r2SCAN+rVV10 run on bare, unpassivated (110) InP, C atom (in C2H6Al; bonded to 3 H and Al; C-Al 1.98 Å) of the adsorbed product of the step AlMe3 → AlMe2* + Me*, coverage 0.68 per nm² (remark: the product may have lower forms) finished: min. C-H bond distance = 1.09 Å, length of the longest carbon–hydrogen bond = 1.10 Å, height relative to the topmost heavy atom of the surface before adsorption = 1.5 Å
HSE06 on r2SCAN geometries run on glassy Ga2O3, Ga atom (with a share of the trapped electrons; neighbours O at 1.81, 1.85 and 2.02 Å; nearest metal Ga at 2.40 Å; 1.7 Å from the defect) at an O vacancy with one H 2.3 Å away (charge -1; as H on metal; the missing O was bonded to 3 Ga; the metals nearest to the vacant site are Ga at 1.0 Å, Ga at 1.7 Å, Ga at 3.0 Å, Ga at 3.5 Å and Ga at 3.6 Å) (remark: such values missed their lab check; a learned potential made the glass; metals trap two of the electrons; includes a lasting rearrangement of the glass) finished: ⁷¹Ga quadrupolar coupling constant C_Q = 41.5 MHz, EFG tensor asymmetry = 0.26